| Compound | Space group | Case | Functional | Remark | Result | experiment |
|---|---|---|---|---|---|---|
| cubic Au3NbTe4 | P-43m, cubic | - | DFT (r2SCAN) | - | lattice constant a 6.279 Å; density 8.010 g/cm³; mean distance to the nearest neighbour 2.719 Å; shortest distance from Nb to its first shell of neighbours 2.720 Å; longest distance from Nb to its first shell of neighbours 2.720 Å | - |
| tetragonal GaN | P42/mnm, tetragonal | - | HSEsol | - | calculated band gap 3.11 eV | GaN (wurtzite, P63mc): band gap = 3.5 eV (300 K) |
| ZrV5O3 | P31m | - | vdW-DF2 | - | volume 12.2 Å³ per atom | - |
| orthorhombic TaMoAu2 | Cmmm, orthorhombic | - | r2SCAN+SOC | doubtful: it includes the strain energy of another functional's geometry | energy of formation 0.09 eV per atom | - |
| Rb2LuSbTe4 | P2/m | - | DFT (PBEsol) | - | elastic Debye temperature 175.0 K | - |
| monoclinic VBiO5 | C2/c, monoclinic | +0.75% equibiaxial strain in (001) | PET-OMat-S+D3(BJ) (machine-learned potential) | - | energy relative to the unstrained cell 0.427 meV/atom; mean in-plane stress, positive in tension 0.546 GPa | - |
| MgPSe | Pmn21 | - | revTPSS | - | density of states within about 0.2 eV of the Fermi level 0.339 states/eV per atom | - |
| rhombohedral Mg2Zn3S3Te2 | R3m, rhombohedral | in the unit cell of Cd2Zn3S3Te2 | hybrid DFT (HSE06) | - | calculated band gap 1.19 eV | - |